First-principles data

formula & space group & case & theory & result \\
\hline
VTi$_2$CN$_2$ & P-3m1 & +0.8% [0001] uniaxial strain & PET-MAD-S 1.6 (machine-learned potential) & energy difference ΔE with respect to the unstrained lattice 0.644 meV atom⁻¹; axial stress under uniaxial loading (tensile positive) 2.728 GPa \\
SnVSe$_4$ & - & 2D sheet, -2% in-plane uniaxial strain perpendicular to the shortest lattice vector & PET-OMat-S (machine-learned potential) & energy difference ΔE with respect to the unstrained lattice 2.521 meV atom⁻¹; uniaxial stress (tension positive) -1.032 N/m \\
ordered HfSe$_{0.25}$S$_{0.75}$Te & - & 2D sheet, isotropic in-plane strain of +1% & MACE-MPA-0 (machine-learned potential) & energy difference ΔE with respect to the unstrained lattice 1.592 meV atom⁻¹; average in-plane stress σ$_{2D}$ (+ tensile, − compressive) 0.586 N/m \\
Ga$_2$InN$_3$ & P3m1 & under biaxial strain of +1% in the (0001) plane & PBEsol & energy difference ΔE with respect to the unstrained lattice 2.187 meV atom⁻¹; mean biaxial stress (tension positive) 3.241 GPa \\